formula & symmetry & system & method & remark & surface formation energy [J m-2] \\
\hline
V₂ZnN(11-20) & R-3m & 5.7 Å film & SG4 & doubtful: it includes the strain energy of another functional's geometry & 2.6 \\
VMoRu(001) & P4/nmm & 9.2 Å film & r²SCAN+SOC & doubtful: it includes the strain energy of another functional's geometry & 2.1 \\
Zr₂Co₂Sn(100) & P4/mbm & 14.2 Å film & HSEsol & doubtful: it includes the strain energy of another functional's geometry & 2.1 \\
Ta2Fe3Co & P63/mmc & (10-10) surface, 12.2 Å film & MACE-MPA-0 (machine-learned potential) & - & 2.7 \\
MgScIrNi & F-43m & (110) surface, 8.8 Å film & DFT-r2SCAN & - & 1.7 \\
Hf6C3N2O & C2/m & (100) surface, 13.7 Å film & r²SCAN+rVV10 & - & 2.4 \\
Pd₂Se₃(010) & Pbcn & 6.5 Å film & DFT-PBEsol & - & 0.6 \\
RaS₂(010) & C2/c & 4.8 Å film & DFT-HSE06 & doubtful: it includes the strain energy of another functional's geometry & 0.4 \\
GeSi₅C₂(11-20) & P3m1 & 8.4 Å film & PET-OMAD-S (machine-learned potential) & - & 0.7 \\
MgRh4Ge6 & I-42m & (001) surface, 4.5 Å film & r²SCAN+SOC & doubtful: it includes the strain energy of another functional's geometry & 1.4 \\
InGaAsSb(010) & Cm & 8.6 Å film & DFT (LDA) & doubtful: it includes the strain energy of another functional's geometry & 0.6 \\
SrV₃O₈(110) & C2/m & 9.3 Å film & SOGGA & doubtful: it includes the strain energy of another functional's geometry & 1.0 \\
roterbärite (CuPdBiSe₃) & - & (010) face, 7.9 Å film & r²SCAN+D3(BJ)-ATM+SOC & doubtful: it includes the strain energy of another functional's geometry & 0.7 \\
Mo₃RuCo₂Si₃(11-20) & P3m1 & 5.9 Å film & r²SCAN+rVV10 & doubtful: it includes the strain energy of another functional's geometry & 2.6 \\
Ti₅MoZn₄(110) & P4/mmm & 8.9 Å film & DFT-r2SCAN & - & 2.1 \\
MgCu2SiS4 & I-42m & (100) surface, 13.4 Å film & DFT-PBEsol & - & 1.0 \\